| Crystal | Space group | Case | Theory | Remark | Highest-frequency Γ mode without LO–TO splitting [cm-1] |
|---|---|---|---|---|---|
| Ta2WRu2 | I4mm | - | PBEsol | without LO-TO splitting | 181 |
| Ge$_{2}$In$_{2}$STe$_{4}$ | P$\bar{3}$m1 | - | r²SCAN+rVV10 | without LO-TO splitting | 199 |
| GaInMg$_{4}$As$_{2}$N$_{8}$ | Pm | - | MACE-MPA-0 (machine-learned potential) | without LO-TO splitting | 716 |
| GaFe$_{5}$ | C2/m | +1.6% uniaxial strain along [010] | PBEsol | without LO-TO splitting | 332 |
| Cu$_{2}$Nb | I4/mmm | - | PBEsol | without LO-TO splitting | 229 |
| RhAuZr | I4mm | - | r²SCAN | without LO-TO splitting | 183 |
| GeSi10C | P3m1 | -3% biaxial strain in the (0001) plane, other dimensions held | PBEsol | without LO-TO splitting | 732 |
| ZnCdSi$_{2}$As$_{4}$ | I$\bar{4}$ | +2% biaxial strain in the (100) plane | PBEsol | without LO-TO splitting | 378 |
| L12 MnPt3 | Pm-3m | -0.8% biaxial strain in the (110) plane | r²SCAN | without LO-TO splitting | 216 |
| ZrHfO$_{4}$ | P$\bar{4}$m2 | +1.5% shear strain between [001] and [110] | PBEsol | without LO-TO splitting | 656 |
| TaYN$_{2}$ | P6$_{3}$/mmc | - | MACE-MPA-0 (machine-learned potential) | without LO-TO splitting | 591 |
| Ga$_{2}$NSb | Pmc2$_{1}$ | +2.4% uniaxial strain along [100], other dimensions held | PET-OMat-S (machine-learned potential) | without LO-TO splitting | 494 |
| OsVSb | F$\bar{4}$3m | - | PBEsol | without LO-TO splitting | 212 |
| PbZr | Cmcm | - | HSE06 | without LO-TO splitting | 189 |
| Cu$_{4}$Au$_{2}$Pt | I4/mmm | - | PBEsol | without LO-TO splitting | 241 |
| CoNiGeSi | Pmn21 | - | PET-OMat-S (machine-learned potential) | without LO-TO splitting | 385 |